Q: What does DFT-PBE give for Hf_Mn in Mn6FeCu [Pm-3] (16.7% Hf-doped)?
A: The mean dopant-site bond length (CN = 14) is 2.711 Å.